Calculated properties

Task: estimate the r2SCAN+rVV10 result for VLiFr2S4 (Fddd).
Answer: Bader volume averaged over Fr sites 43.1 Å³, Bader volume averaged over Li sites 3.5 Å³, Bader volume averaged over V sites 9.6 Å³ and Bader volume averaged over S sites 37.2 Å³

Task: estimate the r2SCAN+U+rVV10 shifted to the HSE06 gap result for Na2MnAuBr6 (P1).
Answer: static refractive index n(0) 3.00, electronic part of the relative permittivity (εel) 9.01, n at 589 nm 1.54, optical birefringence (λ → ∞) 1.594, birefringence at 589 nm 0.629 and direct absorption edge (α = 1 μm⁻¹) 0.68 eV